First-principles data

We ran one-shot HSE06 on r2SCAN+rVV10 orbitals and geometries on a freestanding (001)-oriented monoclinic ZrO2 (P21/c) thin film with a thickness of 4 cation layers (H2O adsorbed on both faces, 2 per 27 Å² on each) (remark: not checked against measurements; sensitive to the arrangement of H; the k-mesh can miss a band edge) and found that its ionisation energy I (mean of top and bottom faces) is 7.26 eV, its electron affinity averaged over both surfaces is 1.78 eV and its computed energy band gap (counting any surface states) is 5.48 eV.
When a free-standing (110) slab of tetragonal (P42/nmc) HfO2 with 8 cation layers (orientation given for a 3.6 × 3.6 × 5.2 Å bulk cell, each surface carrying 2 adsorbed H2O per 26 Å²) is calculated with HSE06 on r2SCAN+rVV10 geometries (remark: not checked against measurements; it may have no barrier to the lower form; sensitive to the arrangement of H; only metastable; the k-mesh can miss a band edge), the ionisation energy I (mean of top and bottom faces) is 6.63 eV, the electron affinity averaged over both surfaces is 0.69 eV and the computed energy band gap (counting any surface states) is 5.93 eV.
When a Pca2_1 Hf0.5Zr0.5O2 (010) slab in vacuum (6 cation layers) (polar c axis, layer-by-layer Hf/Zr ordering, 1 adsorbed H2O per face per 27 Å² surface unit cell) is calculated with r2SCAN+rVV10 (remark: the same calculation in HSE06 missed its lab check; sensitive to the arrangement of H; the k-mesh can miss a band edge), the ionization energy (IE) from the bulk VBM to the mean vacuum level of the two faces is 6.88 eV.